First-principles data

## C at the Σ13 (431)[-111] symmetric tilt grain boundary in bcc Mo, most stable site, one solute atom per 1.01 nm²
r2SCAN meta-GGA results
smallest C-Mo spacing around the C solute: 2.11 Å
Bader charge of the C solute: -1.47 e
atomic volume of the C solute (Voronoi): 10.9 Å³

## C at the Mo(110)/TaN(0001) coincidence interface with N-terminated WC-type TaN, most stable site, one solute atom per 1.05 nm², matched at 15:14 surface cells, rotated by 0.4°, TaN strained by 1.4% and -0.7%
r2SCAN meta-GGA results
remark: an idealized interface, with no sites tried inside the TaN
smallest C-Mo spacing around the C solute: 2.06 Å
Bader charge of the C solute: -1.57 e
atomic volume of the C solute (Voronoi): 9.3 Å³

## C at the Mo(110)/N-terminated wurtzite AlN(000-1) coincidence interface, most stable site, one solute atom per 0.84 nm², matched at 6:5 surface cells, rotated by 19.5°, AlN strained by 1.4% and -0.6%
r2SCAN meta-GGA results
remark: an idealized interface, with no sites tried inside the AlN
smallest C-Mo spacing around the C solute: 2.03 Å
Bader charge of the C solute: -1.37 e
atomic volume of the C solute (Voronoi): 12.6 Å³